MoOCl4 on B-precovered Mo(110) (23.2 B/nm²) (supercell area of 1.12 nm²) was studied in RPBE//rev-vdW-DF2 (remark: the same calculation in rev-vdW-DF2 missed its lab check on clean surfaces; an adsorbed state may be short-lived; it may split as it lands; it binds differently on the clean surface), where its E_ads − E_ads(clean surface), positive if weaker equals 3.20 eV.
Within optB88-vdW//rev-vdW-DF2, atomic H adsorbed on Ru(0001) precovered with 1.9 dmpd per nm² (1.59 nm² cell, dmpd: 2,4-dimethylpentadienyl) (remark: the same calculation in rev-vdW-DF2 missed its lab check on clean surfaces; the clean surface's cell may differ in width) is found to have an E_ads − E_ads(clean surface), positive if weaker of 0.13 eV.